Task: estimate the r2SCAN-D4/SMD//B3LYP-D4 with 12 explicit outer waters result for the solution-phase equilibrium [SbF(OH)<sub>5</sub>]⁻ ⇄ [SbOF(OH)<sub>4</sub>]²⁻ + H⁺ (solvent: water) (remark: the same calculation in ωB97M-V/SMD missed its lab check; the method's mean absolute error on like measurements is 2.6 log units).
Answer: pKa at 25 °C 9.9

Task: estimate the HSE06 ΔSCF on r2SCAN geometries result for an O atom (of a hydroxyl; neighbours Ga at 1.92 Å (which has 5 O), Zn at 2.01 Å (4 O), In at 2.50 Å (5 O); H at 0.971 Å; 0.97 Å from the defect) at interstitial H (charge -1; as a hydroxyl; nearest metals Zn at 2.4 Å, Ga at 2.4 Å, Ga at 2.5 Å, In at 2.7 Å and Zn at 2.7 Å) in amorphous InGaZnO4 (cooled at 270 K/ps) (remark: a learned potential made the glass; the structure isn't a minimum in HSE06; it may ionize in a larger cell; metals trap two of the electrons, and in HSE06 such forms are almost never as stable as charge +1; without the cell's charged background, about 0.2 eV higher per unit of positive charge).
Answer: core-level O 1s binding-energy shift (relative to its element's mean in the defect-free film) 1.47 eV

Task: estimate the r²SCAN result for phosphorus substituting for nitrogen (P<sub>N</sub>) in wurtzite gallium(III) nitride (spin-polarized, total moment 1 μB at charge state +1 and 0 μB at charge state 0) (remark: one charge would lose its carrier to a band; depends on the cell's size; such barriers missed their lab check, and real ones can be far lower).
Answer: classical capture barrier from the configuration-coordinate curves (hole capture at charge 0) 0.10 eV and Marcus capture barrier (hole capture at charge 0) 0.10 eV

Q: What does HSE06-D3(BJ)//r2SCAN+rVV10 give for the etch step (*O)3Ti(OH) + HCl(g) → (*O)3TiCl + H2O(g) (HCl replacing OH; Ti in place of the reacting Si atom) on (101)-oriented α-cristobalite SiO<sub>2</sub> with 4.9 single surface silanol groups per square nanometer (A<sub>cell</sub> = 1.63 nm²) (remark: r2SCAN+rVV10 missed its lab check on barriers; a higher saddle may lie on the way; the saddle covers only a later part of the step)?
A: The activation barrier (from the start of the path) is 0.24 eV, the transition-state energy (relative to the separated reactants) is -0.64 eV and the overall barrier (largest rise from any state to a later one, desorption included) is 0.59 eV.

Task: estimate the LAK with a full core hole on r2SCAN geometries result for an O atom (neighbours Zn at 1.95 Å (which has 4 O), Zn at 1.97 Å (5 O), Zn at 2.16 Å (5 O), In at 2.17 Å (6 O)) in non-crystalline In-Zn oxide of metal composition In:Zn = 1:1 (non-defective cell, melt-quench realization 3, spectrum broadened by 1 eV, photon energies calibrated using the experimental ZnO peak) (remark: such values missed their lab check; a learned potential made the glass).
Answer: onset of the O K-edge absorption (where the cross-section reaches 0.25 Mb) 531.35 eV, centroid of the O K-edge absorption (over 528 to 548 eV) 538.51 eV, peak energy of the O K-edge absorption (1st of 3 peaks) 533.7 eV, peak energy of the O K-edge absorption (2nd of 3 peaks) 538.2 eV and peak energy of the O K-edge absorption (3rd of 3 peaks) 541.0 eV

Q: What does r²SCAN give for scandium substituted for aluminum at the coincidence-site-lattice (CSL) interface of Al<sub>3</sub>Sc(111) and Ti(0001) (substituting for Al 3.6 Å from the interface plane, one antisite atom per 0.87 nm², matched at 1:4 surface cells, rotated by 0°, Ti strained by -1.6% and -1.6%) (remark: not checked against measurements; an idealized interface, with no sites tried inside the Ti)?
A: The segregation energy from a substitutional site in bulk Al3Sc (negative if bound) is -0.14 eV.

Task: estimate the PW6B95-D3(BJ)//ωB97X-D3(BJ) result for the homogeneous gas reaction in which MoF<sub>6</sub> and SiH(CH<sub>3</sub>)<sub>3</sub> swap ligands to yield MoHF<sub>5</sub> and SiF(CH<sub>3</sub>)<sub>3</sub> (remark: not checked against measurements).
Answer: reaction enthalpy at 298 K -39.6 kJ/mol

Q: What does r2SCAN ΔSCF on r2SCAN+rVV10 geometries give for a C atom (in C6H19HfN4; bonded to 3 H and N; one of 2 alike) of the adsorbed product of the step N-Hf(NEtMe)3* + N2H4 → N-Hf(NEtMe)2(NHNH2)* + HNEtMe (earlier: Hf(NEtMe)4 binds at N-H and loses NEtMe as HNEtMe) on β-Si<sub>3</sub>N<sub>4</sub>(0001) surface with 6.0 NH<sub>2</sub> and 6.0 NH groups per nm² (surface concentration Γ = 0.67 nm⁻²) (remark: its lab check passed, but had no case like this; the product may have lower forms)?
A: The core-level C 1s binding energy (from the vacuum level of the adsorbate-free surface, calibrated to one measured line) is 289.37 eV.

Task: estimate the r²SCAN result for a Ga atom (neighbours O at 1.78, 1.80 and 1.86 Å; nearest metal Zn at 3.01 Å; 1.8 Å from the defect) at an O vacancy (charge +1; the missing O was bonded to 2 Ga and 1 Zn; nearest metals Ga at 1.8 Å, Ga at 1.9 Å, Zn at 2.1 Å, Ga at 3.2 Å and In at 3.5 Å) in amorphous InGaZnO_x (In/Ga/Zn molar ratio 10/1/1) (remark: not checked against measurements; a learned potential made the glass; it may ionize in a larger cell; this method's Ga and In couplings were 30 to 70% too small in two measured radicals; the isotropic part lacks core polarization; this form is never the stable one in HSE06).
Answer: isotropic ⁶⁹Ga hyperfine coupling 602 MHz, principal ⁶⁹Ga hyperfine value (smallest in size) 566 MHz, principal ⁶⁹Ga hyperfine value (middle in size) 568 MHz and principal ⁶⁹Ga hyperfine value (largest in size) 673 MHz

Task: estimate the RPBE result for intergranular diffusion of Pt along the Σ5 (210)[001] symmetrical tilt boundary in fcc Cu (remark: the same calculation in r2SCAN missed its lab check).
Answer: segregation energy from its most stable site in bulk Cu (negative if bound) -0.21 eV

Q: What does rev-vdW-DF2 give for CoI<sub>2</sub> (cobalt iodide) [#12] (remark: not checked against measurements; open d shells are described poorly without a U)?
A: The energy of formation (from solid Co and I₂ gas) is -0.3 eV/atom.

Q: What does RPBE-D3//r2SCAN+rVV10 give for (3-dimethylaminopropyl)dimethylindium adsorbed on bare bixbyite In2O3(111) (not dissociated, surface concentration 0.56E14 cm-2) (remark: not checked against measurements; partly dissociated, with a bond stretched by over 18%; electrons probably enter the slab's conduction band, so it's sensitive to the cell and method; a lower structure may have been missed)?
A: The adsorption energy (negative if bound) is -2.46 eV.

Task: estimate the r2SCAN on r2SCAN+rVV10 geometries result for a C atom (bonded to H and 2 C; C-C 1.34 to 1.46 Å; one of 2 alike) of gaseous 1,3-cyclohexadiene (chd) (isolated gas-phase molecule).
Answer: Bader charge of C (ground state) 0.13 e and Bader charge of C (with the core hole, counting its charge) -1.24 e

Task: estimate the CCSD(T) with measured sublimation enthalpies result for the reaction Ru(chd)(CO)3(g) → Ru(s) + C6H6(g) + 3 CO(g) + H2(g) (chd: 1,3-cyclohexadiene).
Answer: reaction enthalpy at 298 K 1.58 eV

Task: estimate the scalar-relativistic CCSD(T) result for the lithium–iron neutral-atom pair in isolation (vs. E<sub>cm</sub>, classical scattering on the repulsive part of V(r), lowest state found) (remark: not checked against measurements).
Answer: momentum-transfer cross section (at 100 eV) 1.46 Å², momentum-transfer cross section (at 300 eV) 0.730 Å², momentum-transfer cross section (at 1000 eV) 0.298 Å² and momentum-transfer cross section (at 3000 eV) 0.113 Å²

Q: What does PW6B95-D3(BJ)//ωB97X-D3(BJ) give for the pre-reactive complex for the protonolysis reaction Al(CH<sub>3</sub>)<sub>2</sub>Cl + N<sub>2</sub>H<sub>4</sub> → Al(NH<sub>2</sub>NH)(CH<sub>3</sub>)<sub>2</sub> + HCl in the gas phase (S = 0) (remark: not checked against measurements)?
A: The enthalpy at 298 K relative to the separated reactants is -118.9 kJ/mol.

Task: estimate the PBEsol result for a perovskite-type SrTiO<sub>3</sub>/LaAlO<sub>3</sub> superlattice with (110) interfaces (2 and 2 cation planes in turn, stress-free, space group P2/m, pseudocubic axes a ≤ b, single domain at 0 K and fixed strain) (remark: the same calculation in r2SCAN+rVV10 missed its lab check; omits the quantum motion that keeps real SrTiO3 non-polar).
Answer: permittivity between fields of ±1 MV/cm (normal to the layers) 51.4, polarization induced by 1 MV/cm (normal to the layers) 4.47 μC/cm² and energy density stored at 1 MV/cm (normal to the layers) 2.23 J/cm³

Task: estimate the optB88-vdW//rev-vdW-DF2 result for the TiSi(210) surface reaction SiI<sub>2</sub>CH<sub>3</sub>* → SiICH<sub>3</sub>* + I* (Si-terminated slab, cell edges b < c < a) (remark: not checked against measurements).
Answer: reaction energy (each species adsorbed separately) 0.06 eV

Q: What does rev-vdW-DF2 give for TiCl<sub>2</sub> (titanium dichloride) [#160]?
A: The highest phonon frequency, without LO-TO splitting is 395 cm-1, the zero-point energy is 0.045 eV/atom and the vibrational entropy at 298 K per mole of formula units is 73.8 J/(mol K).

Q: What does HSE06 give for a vacancy of S in free-standing monolayer PdS2 (pentagonal) (remark: such values missed their lab check)?
A: The transition level above valence band (+1/0) is -0.22 eV, the transition level below conduction band (+1/0) is 2.41 eV, the transition level relative to the vacuum level (+1/0) is -6.43 eV, the transition level above valence band (0/-1) is 2.04 eV, the transition level below conduction band (0/-1) is 0.15 eV and the transition level relative to the vacuum level (0/-1) is -4.16 eV.

Task: estimate the RPBE + transition-state theory with a kT/h prefactor result for Si dangling-bond defect backed by Ge, O and Si, one each, near the interface of HfO<sub>2</sub>/SiO<sub>2</sub> on Si<sub>0.75</sub>Ge<sub>0.25</sub>(001) strained to Si (0.6 Å into the Si0.75Ge0.25 from interface 1, the upper (001) face of Si0.75Ge0.25 against SiO2, total charge 0, reaction: Si-H + H′2 → Si-H′ + HH′) (remark: one path at one site in one model; more than one step, with one saddle converged; the same calculation in HSE06 missed its lab check).
Answer: log10 of the zero-point-corrected forward rate per second (at 125 °C) -8.4, log10 of the zero-point-corrected forward rate per second (at 400 °C) 0.5, log10 of the zero-point-corrected reverse rate per second (at 125 °C) -12.5 and log10 of the zero-point-corrected reverse rate per second (at 400 °C) -1.9

Task: estimate the HSEsol result for aluminum substituting for silicon (Al<sub>Si</sub>) in Si<sub>2</sub>N<sub>2</sub>O (disilicon dinitride oxide) [#36] (most stable geometry for each charge state) (remark: not checked against measurements).
Answer: lowest principal value of the elastic dipole (positive if it expands the crystal) (charge -1, Fermi level at the valence band top) 5.6 eV, middle principal value of the elastic dipole (positive if it expands the crystal) (charge -1, Fermi level at the valence band top) 7.9 eV and highest principal value of the elastic dipole (positive if it expands the crystal) (charge -1, Fermi level at the valence band top) 10.0 eV

Task: estimate the ωB97M-V//ωB97X-D3(BJ) result for the gas-phase dissociation YEtCl2⁻ (rearranged) → YEtCl⁻ + Cl (remark: not checked against measurements).
Answer: dissociation energy at 0 K 5.35 eV

Q: What does r2SCAN-D4/SMD//B3LYP-D4 give for the aqueous cleavage of the Si-O bond of SiF3-OSi(OH)3 (a cluster model of SiO2) by HF with H3PO4 (3 further explicit waters, etchant at 1 mol/L, its parts already together, associative path) (remark: this method missed its lab check)?
A: The Gibbs energy of the fourth intermediate relative to the separated reactants (adduct, 25 °C) is 19.6 kJ/mol, the Gibbs energy of the fifth transition state relative to the separated reactants (Si-O breaks, 25 °C) is 25.6 kJ/mol and the Gibbs energy of the product complex relative to the separated reactants (25 °C) is 8.1 kJ/mol.